First-principles data

crystal & symmetry & theory & electrical resistivity at 300 K [uOhm cm] & experiment \\
\hline
BaZn2GeSi & I4mm & DFT-PBEsol & 28.6 & - \\
Cu2GeTe3 & Imm2 & DFT-PBEsol & 70.0 & Cu2GeTe3 (phase not stated): resistivity = 256.4 μΩ cm (298 K, conductivity, metallic compound) \\
Hf2GeTe2 & R-3m & DFT-r2SCAN & 23.3 & - \\
RuB & P-6m2 & DFT-r2SCAN & 6.6 & - \\
La4PSe3 & I4/mmm & DFT-r2SCAN & 20.2 & - \\
ZrBe2 & P63/mmc & DFT-PBEsol & 44.1 & - \\
ThS & P63/mmc & DFT-r2SCAN & 25.8 & ThS (cubic, Fm-3m): resistivity = 20 μΩ cm (293 K) \\
Ru2AlSi & Fm-3m & DFT-r2SCAN & 5.7 & - \\
LiMg3InAl & P4mm & DFT-PBEsol & 8.7 & - \\
CaPd2B2C & I4/mmm & DFT-r2SCAN & 26.1 & - \\
Li2Si & R-3m & DFT-r2SCAN & 17.8 & - \\
AcGa2 & P6/mmm & DFT-r2SCAN & 53.4 & - \\